Simulation summary

Task: estimate the PET-OMAD-S (machine-learned potential) result for Na2 Se1 Si1 Zn2 (P4mm).
Answer: G_VRH 11.74 GPa, isotropic Young's modulus in the Voigt–Reuss–Hill (VRH) scheme 31.74 GPa, elastic stiffness c11 82.67 GPa, elastic stiffness c12 8.23 GPa, elastic stiffness c13 22.00 GPa and elastic stiffness c33 53.06 GPa

Task: estimate the PW91 result for Cd3 Pb1 Se2 Te2 (Cm).
Answer: calculated minimum direct band gap 1.264 eV